{"formula": "CsKPt2O4", "sg": "Amm2", "xc": "PBEsol", "density of states N(E) averaged over approximately EF ± 0.2 eV [states/eV per atom]": 0.571}